Calculated properties

Task: estimate the r²SCAN ΔSCF on r²SCAN+rVV10 geometries result for a C atom (in C2H5; bonded to 3 H and C) of reacted AlEt3 (split into C4H10Al (on Ga and O) and C2H5 (on Ga)) on bare β-Ga2O3(010) (coverage 0.73 per nm²) (remark: its lab check passed, but had no case like this; the surface is metastable, as it has a lower form; other products may be lower).
Answer: EB(C 1s) (adsorbate-free surface E_vac = 0, calibrated to one experimental line) 290.42 eV